Simulation summary

Formula	Space group	Method	Result
spinel CuHf2S4	-	r2SCAN meta-GGA	field gradient Vzz (Cu) 0.00 ×10²¹ V/m²; field gradient Vzz (Hf) 4.08 ×10²¹ V/m²; field gradient's asymmetry (Hf) 0.00; quadrupole coupling size (Hf) 333 MHz; highest NQR line (Hf) 71.3 MHz; field gradient Vzz (S) 2.43 ×10²¹ V/m²
monoclinic CdHf(PO4)2	C2/m, #12	r2SCAN meta-GGA	field gradient Vzz (P) -2.77 ×10²¹ V/m²; field gradient's asymmetry (P) 0.05
tetragonal EuCoGe3	I4mm, #107	r2SCAN meta-GGA	field gradient Vzz (Eu) 2.01 ×10²¹ V/m²; field gradient's asymmetry (Eu) 0.09; quadrupole coupling size (Eu) 43.8 MHz; highest NQR line (Eu) 13.1 MHz; field gradient Vzz (Co) -1.41 ×10²¹ V/m²; field gradient's asymmetry (Co) 0.08
monoclinic Ba12InC18H4	C2/m, #12	r2SCAN+rVV10	field gradient Vzz (In) 0.23 ×10²¹ V/m²; field gradient's asymmetry (In) 0.05; quadrupole coupling size (In) 4.33 MHz; highest NQR line (In) 0.722 MHz